| formula | space group | system | observed | method | remark | result |
|---|---|---|---|---|---|---|
| InScAl2N4 | P3m1 | at 6 GPa | - | LDA | - | average high-frequency dielectric constant 5.816 |
| ordered Ga₀.₅Al₀.₅P | P2/m, No. 10 | - | - | PBEsol | doubtful | average high-frequency dielectric constant 12.43; n_avg (long-wavelength limit, mean over directions) 3.526 |
| wurtzite ZnTe | P63mc | - | ZnTe (F-43m): electronic permittivity = 7.28 (300 K), refractive index = 3.1 (300 K, near the band gap, on its long-wavelength side) | PBE+D3(BJ) | doubtful | average high-frequency dielectric constant 8.778; n_avg (long-wavelength limit, mean over directions) 2.963 |
| MgPb₂S₂Se | Immm, No. 71 | -2.4% equibiaxial strain in (001) | - | PBE | doubtful | average high-frequency dielectric constant 11.99; n_avg (long-wavelength limit, mean over directions) 3.463 |